DFT results

compound, symmetry, theory, result
NiIr2Te4 (nickel iridium telluride), #227, DFT-r2SCAN, "ε″ (interband, 3 eV) 14; ε″ (interband, 5 eV) 9.5"
intermetallic Sc2NbCu, #123, DFT-r2SCAN, "ε″ (interband, 0.5 eV) 73; ε″ (interband, 0.75 eV) 52; ε″ (interband, 1 eV) 43; ε″ (interband, 1.25 eV) 38; ε″ (interband, 1.5 eV) 24; ε″ (interband, 2 eV) 21"